Simulation summary

compound & space group & method & result \\
\hline
MgPd8P2 & C2/m & r2SCAN & number of electrons in occupied 4d states per Pd atom 9.3; DOS-weighted average of E − E$_{F}$ over occupied Pd 4d states -3.08 eV; number of electrons in occupied 3p states per P atom 3.4; DOS-weighted average of E − E$_{F}$ over occupied P 3p states -5.52 eV \\
Y$_{2}$PdZn$_{3}$Ga$_{4}$ & P-4m2, no. 115 & r2SCAN & number of electrons in occupied 4d states per Y atom 2.2; DOS-weighted average of E − E$_{F}$ over occupied Y 4d states -2.28 eV; number of electrons in occupied 4d states per Pd atom 9.3; DOS-weighted average of E − E$_{F}$ over occupied Pd 4d states -3.36 eV; number of electrons in occupied 3d states per Zn atom 9.9; DOS-weighted average of E − E$_{F}$ over occupied Zn 3d states -7.75 eV \\
C12H6F6N2O & C2/c & r2SCAN+rVV10 & number of electrons in occupied 2p states per N atom 3.6; mean energy of the filled nitrogen 2p states measured from the valence band edge -3.48 eV; number of electrons in occupied 2p states per F atom 5.2; mean energy of the filled fluorine 2p states measured from the valence band edge -5.81 eV \\
BaAg$_{2}$TeSe$_{4}$ & I222, no. 23 & r2SCAN+rVV10 & number of electrons in occupied 4d states per Ag atom 9.8; DOS-weighted average of E − E$_{F}$ over occupied Ag 4d states -4.48 eV; number of electrons in occupied 5p states per Ba atom 6.0; DOS-weighted average of E − E$_{F}$ over occupied Ba 5p states -13.77 eV; number of electrons in occupied 5s states per Te atom 2.0; DOS-weighted average of E − E$_{F}$ over occupied Te 5s states -12.54 eV \\
Ag$_{3}$OF & P2$_{1}$/c, no. 14 & r2SCAN & number of electrons in occupied 4d states per Ag atom 9.8; mean energy of the filled silver 4d states measured from the valence band edge -3.06 eV; number of electrons in occupied 2p states per O atom 5.0; mean energy of the filled oxygen 2p states measured from the valence band edge -3.32 eV; number of electrons in occupied 2p states per F atom 5.7; mean energy of the filled fluorine 2p states measured from the valence band edge -3.84 eV \\
Ba2Pd2Pt & Immm & r2SCAN & number of electrons in occupied 5p states per Ba atom 6.0; DOS-weighted average of E − E$_{F}$ over occupied Ba 5p states -13.76 eV; number of electrons in occupied 4d states per Pd atom 9.6; DOS-weighted average of E − E$_{F}$ over occupied Pd 4d states -2.61 eV; number of electrons in occupied 5d states per Pt atom 9.4; DOS-weighted average of E − E$_{F}$ over occupied Pt 5d states -2.50 eV \\
LaYIn$_{2}$ & Fm-3m, no. 225 & r2SCAN & number of electrons in occupied 5s states per In atom 1.2; DOS-weighted average of E − E$_{F}$ over occupied In 5s states -5.58 eV; number of electrons in occupied 5p states per In atom 2.1; DOS-weighted average of E − E$_{F}$ over occupied In 5p states -1.80 eV \\
La$_{5}$PtZn$_{4}$ & P4/mmm, no. 123 & r2SCAN & number of electrons in occupied 5d states per La atom 2.5; DOS-weighted average of E − E$_{F}$ over occupied La 5d states -1.79 eV; number of electrons in occupied 4f states per La atom 0.2; DOS-weighted average of E − E$_{F}$ over occupied La 4f states -1.31 eV; number of electrons in occupied 5d states per Pt atom 8.9; DOS-weighted average of E − E$_{F}$ over occupied Pt 5d states -3.26 eV \\
CrMoSe$_{2}$S$_{2}$ & P-6m2, no. 187 & r2SCAN+rVV10 & number of electrons in occupied 3d states per Cr atom 5.0; mean energy of the filled chromium 3d states measured from the valence band edge -2.24 eV; number of electrons in occupied 4d states per Mo atom 5.1; mean energy of the filled molybdenum 4d states measured from the valence band edge -3.53 eV; number of electrons in occupied 4p states per Se atom 4.3; mean energy of the filled selenium 4p states measured from the valence band edge -3.13 eV \\
Ni5B3 & I4/mcm & r2SCAN & number of electrons in occupied 3d states per Ni atom 8.8; DOS-weighted average of E − E$_{F}$ over occupied Ni 3d states -2.55 eV; number of electrons in occupied 2p states per B atom 2.7; DOS-weighted average of E − E$_{F}$ over occupied B 2p states -5.21 eV \\
LaCu$_{6}$ & Pnma, no. 62 & r2SCAN & number of electrons in occupied 5d states per La atom 2.7; DOS-weighted average of E − E$_{F}$ over occupied La 5d states -2.74 eV; number of electrons in occupied 4f states per La atom 0.2; DOS-weighted average of E − E$_{F}$ over occupied La 4f states -2.30 eV; number of electrons in occupied 3d states per Cu atom 9.7; DOS-weighted average of E − E$_{F}$ over occupied Cu 3d states -2.99 eV \\
BaRhZnIn & R3m, no. 160 & r2SCAN & number of electrons in occupied 5p states per Ba atom 6.0; DOS-weighted average of E − E$_{F}$ over occupied Ba 5p states -13.93 eV; number of electrons in occupied 4d states per Rh atom 8.8; DOS-weighted average of E − E$_{F}$ over occupied Rh 4d states -1.91 eV; number of electrons in occupied 3d states per Zn atom 10; DOS-weighted average of E − E$_{F}$ over occupied Zn 3d states -7.31 eV \\
C10H14B2Cl4CuN2O4 & P-1 & r2SCAN+rVV10 & number of electrons in occupied 2p states per B atom 1.3; mean energy of the filled boron 2p states measured from the valence band edge -5.72 eV; number of electrons in occupied 2p states per C atom 2.8; mean energy of the filled carbon 2p states measured from the valence band edge -5.53 eV; number of electrons in occupied 2p states per O atom 4.9; mean energy of the filled oxygen 2p states measured from the valence band edge -4.88 eV \\
TiRhSn & Cm & r2SCAN & number of electrons in occupied 3d states per Ti atom 2.8; mean energy of the filled titanium 3d states measured from the valence band edge -1.93 eV; number of electrons in occupied 4d states per Rh atom 8.4; mean energy of the filled rhodium 4d states measured from the valence band edge -3.06 eV; number of electrons in occupied 5s states per Sn atom 1.4; mean energy of the filled tin 5s states measured from the valence band edge -8.02 eV \\
La5Si3N9 & Cmce & r2SCAN & number of electrons in occupied 2p states per N atom 4.2; mean energy of the filled nitrogen 2p states measured from the valence band edge -2.23 eV \\
MgPd$_{3}$As & C2/m, no. 12 & r2SCAN & number of electrons in occupied 4d states per Pd atom 9.4; DOS-weighted average of E − E$_{F}$ over occupied Pd 4d states -3.03 eV; number of electrons in occupied 4s states per As atom 1.7; DOS-weighted average of E − E$_{F}$ over occupied As 4s states -11.31 eV; number of electrons in occupied 4p states per As atom 3.6; DOS-weighted average of E − E$_{F}$ over occupied As 4p states -4.09 eV \\
ScCoSb & F-43m, no. 216 & r2SCAN & number of electrons in occupied 3d states per Sc atom 1.9; DOS-weighted average of E − E$_{F}$ over occupied Sc 3d states -1.83 eV; number of electrons in occupied 3d states per Co atom 8.0; DOS-weighted average of E − E$_{F}$ over occupied Co 3d states -1.49 eV; number of electrons in occupied 5s states per Sb atom 1.6; DOS-weighted average of E − E$_{F}$ over occupied Sb 5s states -9.89 eV \\
VMn$_{2}$Co$_{5}$ & I4/mmm, no. 139 & r2SCAN & number of electrons in occupied 3d states per V atom 4.0; DOS-weighted average of E − E$_{F}$ over occupied V 3d states -2.53 eV; number of electrons in occupied 3d states per Mn atom 5.7; DOS-weighted average of E − E$_{F}$ over occupied Mn 3d states -2.42 eV; number of electrons in occupied 3d states per Co atom 7.7; DOS-weighted average of E − E$_{F}$ over occupied Co 3d states -2.85 eV \\
TiVTe$_{4}$ & C2/m, no. 12 & r2SCAN+rVV10 & number of electrons in occupied 3d states per Ti atom 2.8; DOS-weighted average of E − E$_{F}$ over occupied Ti 3d states -2.26 eV; number of electrons in occupied 3d states per V atom 3.8; DOS-weighted average of E − E$_{F}$ over occupied V 3d states -1.74 eV; number of electrons in occupied 5s states per Te atom 1.8; DOS-weighted average of E − E$_{F}$ over occupied Te 5s states -11.12 eV \\
V$_{2}$CuSn & P4/mmm, no. 123 & r2SCAN & number of electrons in occupied 5p states per Sn atom 3.2; DOS-weighted average of E − E$_{F}$ over occupied Sn 5p states -3.88 eV \\
K$_{2}$AgCuCl$_{4}$ & Imma, no. 74 & r2SCAN+rVV10 & number of electrons in occupied 3p states per Cl atom 5.7; mean energy of the filled chlorine 3p states measured from the valence band edge -3.48 eV \\
Zr$_{5}$RuSb$_{3}$ & P6$_{3}$/mcm, no. 193 & r2SCAN & number of electrons in occupied 5p states per Sb atom 3.6; DOS-weighted average of E − E$_{F}$ over occupied Sb 5p states -3.78 eV \\
C$_{13}$H$_{12}$F$_{3}$IN$_{2}$ & P-1, no. 2 & r2SCAN+rVV10 & number of electrons in occupied 5p states per I atom 4.8; mean energy of the filled iodine 5p states measured from the valence band edge -1.95 eV; number of electrons in occupied 2p states per F atom 5.2; mean energy of the filled fluorine 2p states measured from the valence band edge -6.93 eV \\
HfZr$_{4}$N$_{6}$ & Cmcm, no. 63 & r2SCAN & number of electrons in occupied 5d states per Hf atom 2.0; DOS-weighted average of E − E$_{F}$ over occupied Hf 5d states -4.74 eV; number of electrons in occupied 4d states per Zr atom 2.2; DOS-weighted average of E − E$_{F}$ over occupied Zr 4d states -4.60 eV; number of electrons in occupied 2p states per N atom 4.2; DOS-weighted average of E − E$_{F}$ over occupied N 2p states -4.58 eV \\
Sr$_{3}$YPd$_{8}$ & R3m, no. 160 & r2SCAN & number of electrons in occupied 4d states per Y atom 1.8; DOS-weighted average of E − E$_{F}$ over occupied Y 4d states -2.73 eV; number of electrons in occupied 4d states per Pd atom 9.5; DOS-weighted average of E − E$_{F}$ over occupied Pd 4d states -2.81 eV \\
Ca$_{5}$Pt$_{3}$ & I4/mcm, no. 140 & r2SCAN & number of electrons in occupied 5d states per Pt atom 9.5; DOS-weighted average of E − E$_{F}$ over occupied Pt 5d states -2.92 eV \\
Zr$_{2}$VNi$_{4}$As$_{4}$ & Pm, no. 6 & r2SCAN & number of electrons in occupied 4d states per Zr atom 3.2; DOS-weighted average of E − E$_{F}$ over occupied Zr 4d states -3.06 eV; number of electrons in occupied 3d states per V atom 4.0; DOS-weighted average of E − E$_{F}$ over occupied V 3d states -1.95 eV; number of electrons in occupied 3d states per Ni atom 8.9; DOS-weighted average of E − E$_{F}$ over occupied Ni 3d states -2.30 eV \\
LaGeSi & I-4m2, no. 119 & r2SCAN & number of electrons in occupied 4p states per Ge atom 2.7; DOS-weighted average of E − E$_{F}$ over occupied Ge 4p states -3.43 eV; number of electrons in occupied 3p states per Si atom 2.7; DOS-weighted average of E − E$_{F}$ over occupied Si 3p states -3.60 eV \\
Ba$_{2}$CdTeO$_{6}$ & R-3, no. 148 & r2SCAN & number of electrons in occupied 5p states per Te atom 1.2; mean energy of the filled tellurium 5p states measured from the valence band edge -4.85 eV; number of electrons in occupied 2p states per O atom 5.2; mean energy of the filled oxygen 2p states measured from the valence band edge -1.75 eV \\
Ti$_{5}$Te & P-62m, no. 189 & r2SCAN & number of electrons in occupied 3d states per Ti atom 3.0; DOS-weighted average of E − E$_{F}$ over occupied Ti 3d states -1.37 eV; number of electrons in occupied 5s states per Te atom 1.6; DOS-weighted average of E − E$_{F}$ over occupied Te 5s states -13.50 eV; number of electrons in occupied 5p states per Te atom 4.3; DOS-weighted average of E − E$_{F}$ over occupied Te 5p states -5.64 eV \\
PdAg5 & Immm & r2SCAN & number of electrons in occupied 4d states per Pd atom 9.6; DOS-weighted average of E − E$_{F}$ over occupied Pd 4d states -2.01 eV; number of electrons in occupied 4d states per Ag atom 9.9; DOS-weighted average of E − E$_{F}$ over occupied Ag 4d states -4.65 eV \\
CsSmTiS4 & P21/m & r2SCAN+rVV10 & number of electrons in occupied 5p states per Cs atom 6.0; mean energy of the filled cesium 5p states measured from the valence band edge -7.29 eV; number of electrons in occupied 5d states per Sm atom 1.8; number of electrons in occupied 3d states per Ti atom 2.7; number of electrons in occupied 3p states per S atom 4.7; mean energy of the filled sulfur 3p states measured from the valence band edge -1.64 eV \\